PBEsol on r²SCAN geometries gives Mg on Ti's site in amorphous Ti35Al15N50 (mean over sites) (remark: not checked against measurements; a learned potential made the glass; some hops end in hardly any well; sites were chosen for an easy hop of the host's atom) a vacancy exchange barrier with a neighboring Ti vacancy of 0.32 eV. ωB97M-V//ωB97X-D3(BJ) gives the gas-phase silylation Rh(acac)(cod) + SiHCl3 → Rh(SiCl3)(cod) + Hacac (Hacac: acetylacetone (enol), acac: acetylacetonate, cod: 1,5-cyclooctadiene) (remark: not checked against measurements; an atom bridges the metal and another atom in the product) a ΔH$_r$(T = 298 K) of 82.6 kJ/mol, a free enthalpy of reaction Δ$_r$G at 100 °C and 1 bar of 69.5 kJ/mol, a free enthalpy of reaction Δ$_r$G at 200 °C and 1 bar of 66.5 kJ/mol, a free enthalpy of reaction Δ$_r$G at 300 °C and 1 bar of 63.5 kJ/mol and a free enthalpy of reaction Δ$_r$G at 400 °C and 1 bar of 60.6 kJ/mol. ωB97M-V/SMD//B3LYP-D4 with 12 explicit outer waters and a learned potential's vibrations predicts that the aqueous conversion of [Ni(C3H4N2)2(OH)(H2O)3]⁺ (octahedral, triplet, ligand bound by 2 ring N, protonated at ring N ×2) to [Ni(C3H3N2)(C3H4N2)(H2O)4]⁺ (octahedral, triplet, ligand bound by 2 ring N, protonated at ring N) (balanced by liquid water; ligand, in any protonation state: pyrazole) (remark: not checked against measurements; unsure by about 10 kJ/mol) has a standard-state Gibbs free energy change (25 °C) of 13.0 kJ/mol. HSE06 hybrid DFT predicts that the $\mathrm{C_{Al}}$ defect in cubic InAl$_3$P$_4$ (P-43m) (ordered alloy) (remark: this method missed its lab check) has a highest thermodynamically stable charge state of 1 e and a lowest stable charge state of -1 e. HISS gives interstitial C near the polar-face SiO$_2$/4H-SiC interfaces, model 3 (depth 4.9 Å in the amorphous SiO$_2$ from interface 1 with the Si-face (0001) 4H-SiC, bonds to 1 O and 1 Si when charged +2, to 1 O and 2 Si when charged -1) (remark: one site in one model; includes a wider rearrangement of the stack; the defect moves or rebonds away from this site; not converged with the cell's size; its depth differs with its charge; the same calculation in HSE06 missed its lab check) an E(+2/0) − E$_V$ in terms of the 4H-SiC valence band edge of 0.59 eV. HSE06 ΔSCF on r²SCAN+rVV10 geometries gives a C atom (bonded to H, O and 2 C) of intact adsorbed iPrOH on hydroxylated m-HfO$_2$(001) at a bridging OH coverage of 7.6 nm⁻² (surface coverage 0.95 nm⁻²) (remark: its lab check passed, but had no case like this) a C 1s core-level binding energy (CLBE, from the surface's pre-adsorption vacuum level, aligned to one measured peak) of 292.19 eV. r²SCAN+rVV10 predicts that the band of the bend of GeH bonded to two Ge and two Si (2 modes per cell) at the reacting site after the step GeH3* → GeH* + H2(g) (at two bonded surface atoms (Ge-GeH3 and Ge-H)) on H/Si(110) (H-capped everywhere but the reacting site) (slab model with a cell area of 1.3 nm²) (remark: not checked against measurements; the product may have lower forms) has an integrated IR absorption intensity per cell, polarised along the surface normal of 0.2 km/mol. harmonic transition-state theory on r²SCAN+rVV10//rev-vdW-DF2 gives the reaction Ru(Me-amd)2(CO)2* → Ru(Me-amd)2(CO)* + CO* on Al-terminated RuAl(100) precovered with 22.3 Ru per nm² (1.61 nm² cell, Me-amd: N,N'-dimethylacetamidinate) (remark: the same calculation in rev-vdW-DF2 missed its lab check on clean surfaces' barriers; may include the slab's own magnetism; the program warned about an electronic state; the search may have missed a lower arrangement of the layer; may be too fast, as any rise to the separated fragments isn't counted) a common logarithm of the reaction probability per molecule striking the surface from the gas at 300 °C of 0.0.